Simulation summary

Within r²SCAN+D3(BJ), ordered Hf0.8Zr0.2S1.2Se0.8 (P3m1) (under an applied pressure of 1 GPa) (remark: doubtful: the result may have an error that comes from the set-up or the analysis) is found to have an effective mass of electrons of 0.64 m_e.
high-pressure orthorhombic FeP4 was studied in TASK, where its effective mass of electrons equals 0.55 m_e.
GeFBr (P21/m) (in the SnFBr lattice) was studied in rVV10, where its effective mass of electrons equals 0.77 m_e.
Ga2TeSe4 (I4/m) (uniaxial [001] strain of +1%) was studied in DFT-HSE06, where its effective mass of electrons equals 0.25 m_e.
ordered Al0.25Ga0.75N (Amm2) was studied in DFT-PBEsol, where its effective mass of electrons equals 0.22 m_e.
C6N6O3 (P21) was studied in HISS, where its effective mass of electrons equals 2.30 m_e.
Na2SeO4 (Cmcm) was studied in DFT-r2SCAN, where its effective mass of electrons equals 0.56 m_e.
BaSr3O3 (Imm2) (+1% equibiaxial strain in (001)) was studied in DFT-r2SCAN, where its effective mass of electrons equals 0.32 m_e.
ordered K0.5Li0.5NbS3 (R3) was studied in DFT-PBEsol, where its effective mass of electrons equals 1.10 m_e.
CSe2 (Pa-3) was studied in MGGAC, where its effective mass of electrons equals 1.91 m_e.
C6H16O14 (P-1) (under an applied pressure of 2 GPa) was studied in r²SCAN+D3(BJ), where its effective mass of electrons equals 0.67 m_e.
cubic Pb2ScTaO6 was studied in TASK, where its effective mass of electrons equals 0.32 m_e.
BaGeTeO6 (P-6c2) was studied in mBJ, where its effective mass of electrons equals 0.75 m_e.
ordered Ba0.5Ca0.5SnO3 (R32) was studied in DFT-PBEsol, where its effective mass of electrons equals 0.34 m_e.
Within HSE06+D3(BJ), C10H8N2O2S (P-1) is found to have an effective mass of electrons of 2.28 m_e.
Within DFT-PBEsol, CsSrCaO6Cl (R3) is found to have an effective mass of electrons of 0.77 m_e.
MgB4 (Pnma) (+3.6% biaxial strain in the (001) plane) was studied in DFT-HSE06, where its effective mass of electrons equals 0.44 m_e.
RbAg2AuS2 (C2/c) was studied in DFT-PBEsol, where its effective mass of electrons equals 0.42 m_e.
Li5PS4Cl2 (Amm2) (uniaxial [010] strain of -1.5%) was studied in DFT-PBEsol, where its effective mass of electrons equals 1.21 m_e.
Within r²SCAN+rVV10, PdGeS2Se (C2/m) (+1.5% equibiaxial strain in (010)) is found to have an effective mass of electrons of 0.43 m_e.
HfH2Se2 (C2/m) was studied in r²SCAN+D3(BJ) (remark: doubtful), where its effective mass of electrons equals 0.50 m_e.
LuAgSe2 (P-421m) was studied in TASK, where its effective mass of electrons equals 0.48 m_e.
Within DFT-PBEsol, MgV2O5 (Cmcm) (at 6 GPa) (remark: doubtful) is found to have an effective mass of electrons of 2.12 m_e.
brookite TiO2 (Pbca) (uniaxial [100] strain of +1.5%) was studied in GFN1-xTB (tight binding) (remark: doubtful), where its effective mass of electrons equals 2.84 m_e. In experiments on unstrained TiO2 (anatase, I41/amd), the electron mass is 1 m_e (smallest effective mass, slightly oxygen-deficient).
Within r²SCAN+SOC, LuAgMo2O8 (P-3m1) (under an applied pressure of 15 GPa) is found to have an effective mass of electrons of 1.53 m_e.
wolframite-type NiWO4 (-2% equibiaxial strain in (010)) was studied in DFT-PBEsol (remark: doubtful: the gap is so narrow that the bands may be inverted), where its effective mass of electrons equals 0.86 m_e.
Within DFT-PBEsol, MgTaVO6 (Cm) (remark: doubtful) is found to have an effective mass of electrons of 2.38 m_e.
Within DFT-PBEsol, SrO (Pm-3m) is found to have an effective mass of electrons of 0.50 m_e. In experiments on SrO (Fm-3m), the electron mass is 0.77 m_e (polaron, Hall mobility).
Within DFT-PBEsol, Al2SnTe (I-42d) (in the Al2SnSe lattice) (remark: doubtful: two programs disagree under PBEsol) is found to have an effective mass of electrons of 0.33 m_e.
MgAgAlSe3 (Cc) was studied in BEEF-vdW, where its effective mass of electrons equals 0.17 m_e.
RuO4 (C2/c) (+1% equibiaxial strain in (001)) was studied in BEEF-vdW, where its effective mass of electrons equals 2.94 m_e.
TiSi2O6 (C2) (sheared by +5.4% between the [001] and [010] axes) was studied in DFT-PBEsol (remark: doubtful), where its effective mass of electrons equals 6.09 m_e.